First-principles data

When LaPtSi (I4₁md) is calculated with r²SCAN, the mismatch between the occupied parts of the Pt d band and the copper d band is 0.56 eV.